First-principles data

Within HSE06-D3(BJ)//r2SCAN+rVV10, the etch step (*N)2Si(OH)2 + H3PO4(g) → (*N)Si(OH)2(OPO(OH)2)···*NH (H3PO4 adding across the Si-N back bond; once the site has reacted with 1 H2O; the site also has a dative bond to *NH2) on NH$_2$/NH-terminated β-Si$_3$N$_4$(0001) (6.0 and 6.0 nm⁻², respectively) (1.50 nm² surface cell) (remark: r2SCAN+rVV10 missed its lab check on barriers; a higher saddle may lie on the way) is found to have an E$_a$ from the adsorbed state of 0.93 eV, a transition-state energy vs. reactants at infinite separation of -0.62 eV, a reverse activation barrier relative to an intermediate of 0.40 eV and an overall activation barrier (maximum energy increase from any state to a subsequent one) of 0.93 eV.

an NbOI2-type monolayer of HfOF2 (relaxed from a polar start) was studied in r²SCAN (remark: not checked against measurements; it has no polar well), where its calculated electronic band gap equals 4.21 eV.

An O vacancy holding one H (charge 0; as H on metal; the missing O was bonded to 2 In and 1 Ga; nearest metals Ga at 1.9 Å, In at 2.3 Å, Zn at 2.7 Å, In at 2.7 Å and In at 3.6 Å) in amorphous phase of InGaZnO$_4$ (270 K/ps quench) was studied in LAK on r2SCAN geometries (remark: not checked against measurements; a learned potential made the glass; it may ionize in a larger cell; this form is never the stable one in HSE06), where its RMS field spread σ$_B$ of the whole In, Ga and H EPR hyperfine pattern about its center of gravity equals 175.4 mT, its rms width of the whole ESR spectrum from In, Ga and H hyperfine coupling with the dominant nucleus omitted equals 22.9 mT and its unpaired-spin participation ratio relative to the cell size (about 170 atoms) equals 0.021.

A Cd vacancy in zinc-blende cadmium telluride [F$\bar{4}$3m] (overall spin moment 0 μB when the defect charge is 0, 1 μB when it is -1) was studied in HISS (remark: one charge is never the lowest (negative U); one vibration describes it poorly; such values missed their lab check), where its effective phonon energy ħΩ in charge state 0, along the 0/-1 configuration coordinate equals 18 meV, its mean number of phonons emitted (Huang–Rhys factor) on relaxing in charge state -1 from the charge 0 geometry equals 110 and its effective phonon energy ħΩ in charge state -1, along the 0/-1 configuration coordinate equals 14 meV.

the silyl-transfer reaction W(CH$_3$)$_6$ + Si$_2$H$_6$ → W(SiH$_3$)(CH$_3$)$_5$ + SiH$_3$CH$_3$ in the gas phase was studied in ωB97M-V//ωB97X-D3(BJ) (remark: not checked against measurements), where its reaction enthalpy ΔH$_r$ (298 K) equals -60.9 kJ/mol, its Δ$_r$G(100 °C, 1 bar) equals -62.8 kJ/mol, its Δ$_r$G(200 °C, 1 bar) equals -63.2 kJ/mol, its Δ$_r$G(300 °C, 1 bar) equals -63.5 kJ/mol and its Δ$_r$G(400 °C, 1 bar) equals -63.8 kJ/mol.

Ga on Si's site next to Ga on Si's site in α-quartz SiO2 [P3221] (charge -1, spin 1/2, about C1 symmetry, nucleus: O with 2 Ga at 1.90 to 1.92 Å, with the most spin) was studied in HSE, where its spin-up minus spin-down p occupation in the atom's PAW sphere equals 0.737 electrons.

Within GGA-PBEsol, the band of the symmetric C-H stretch of CH3 bonded to Si (3 modes per cell) at the reacting site after the step SiMe3(NMe2) → SiMe3* + NMe2* on W(110)-(2×1)-O with O in threefold hollows at half-monolayer coverage (cell area 1.1 nm²) (remark: such values missed their lab check in r2SCAN+rVV10; the product may have lower forms) is found to have an intensity-weighted harmonic frequency ΣI_iω_i/ΣI_i of 2950 cm-1.

A Zn dopant on a Ga site neighboring a N dopant on an O site in beta-gallium oxide [C2/m] (charge +2, spin 1, on the Ga site with 4 O at a mean 1.84 Å and the O site with 3 Ga at a mean 1.91 Å, about C1 symmetry, nucleus: O with 1 N at 1.27 Å and 1 Ga at 2.05 Å, 1.27 Å from the atom with the most spin) was studied in HSE (remark: the ground state is unsure), where its spin-up minus spin-down p occupation in the atom's PAW sphere equals 0.328 electrons.

Within HSE06 ΔSCF on r2SCAN+rVV10 geometries, a surface O atom (bonded to 2 Ti, and to Ta of the adsorbate; 0.1 Å above the adsorbate-free surface's top heavy atom) beside intact adsorbed TaCl5 on bare (101) surface of anatase TiO$_2$ (surface coverage 0.86 nm⁻²) (remark: its lab check passed, but had no case like this) is found to have an O 1s core ionization energy (relative to the vacuum level of the surface with no adsorbate, calibrated using one experimental peak) of 536.26 eV and an O 1s CLS relative to the substrate component of 0.61 eV.

interstitial carbon close to the interface of Al$_2$O$_3$ with the (0001) face of 4H-SiC (Al$_2$O$_3$/4H-SiC interface 2 (C face, (000$\bar{1}$)), 5.4 Å into the 4H-SiC, bonded to 1 C and 2 Si for q = +2, to 4 Si for q = -2) was studied in HSE (remark: one site in one model), where its integrated spin density in charge state 0 equals 2 μB, its nearest-neighbour distance of the C atom (C–C), q = 0 equals 1.363 Å, its net atomic charge on the C atom from IAO population analysis, charge state 0 equals -0.61 e and its largest Hirshfeld atomic magnetic moment, on C, in charge state 0 equals 0.54 μB.

Vacancy-assisted Ag migration in hafnium (Hf) [P6$_3$/mmc] (substitutional on the Hf site, paired with V_Hf) was studied in r²SCAN (remark: not checked against measurements), where its activation energy for migration within the (001) plane equals 0.95 eV, its upper bound on the migration barrier for three-dimensional diffusion equals 1.04 eV, its highest transition-state energy among the impurity hops, referenced to the ground-state impurity–vacancy complex equals 0.82 eV and its solute–vacancy binding energy (positive = attractive) equals 0.09 eV.

the dissociation of adsorbed SiHCl$_3$ into adsorbed SiHCl$_2$ and Cl on CH$_2$CHCH$_2$-precovered Co/Si-terminated CoSi(100) (3.4 CH$_2$CHCH$_2$/nm²) (surface cell area 1.17 nm²) was studied in rev-vdW-DF2 (remark: not checked against measurements; the layer rearranges into a higher form than its reference, and a lower one may exist), where its ΔE$_{rxn}$ (species adsorbed separately) equals -0.37 eV.

Within r²SCAN, Ca on Hf's site next to interstitial Cu in monoclinic HfO2 [P21/c] (charge -3, atom: Ca with 7 O at 2.27 to 2.38 Å and 1 Cu at 2.58 Å, part of the defect) is found to have a ground-state Bader charge of Ca of 1.52 e.

S bound to a monovacancy in cobalt (Co) [P6$_3$/mmc] (ferromagnetic phase, vacancy content at equilibrium, exposed to 1 bar of H$_2$S and 1 bar of H$_2$, barring compound precipitation) was studied in r2SCAN on rescaled RPBE geometries (remark: not checked against measurements; this functional tends to overestimate metals' moments), where its log10 of the equilibrium concentration of dissolved S in atoms per host atom at 100 °C equals -9.9, its log10 of the equilibrium concentration of dissolved S in atoms per host atom at 400 °C equals -5.9 and its log10 of the equilibrium concentration of dissolved S in atoms per host atom at 800 °C equals -3.8.

an O vacancy near the nitrided SiO$_2$/Si(110) interface (a-SiO$_2$, 0.6 Å from interface 1, 2-Si-bonded site, E$_F$ at Si VBM, chemical potential from the O$_2$ molecule) was studied in r²SCAN (remark: one site in one model; not checked against measurements), where its defect formation energy in charge state 0 equals 4.39 eV.

The reaction Sc(NMe2)3* → Sc vacancy + Sc(NMe2)3(g) at a top Sc atom (originally bonded to 6 F) on hexacoordinate site on the (100) face of ScF$_3$ (1.62 nm² surface cell) was studied in RPBE//r2SCAN+rVV10 (remark: not checked against measurements; a state may be metastable; includes a rearrangement of the surface; the vacancy's form may be peculiar to r2SCAN+rVV10), where its energy to desorb the etch product equals 1.88 eV.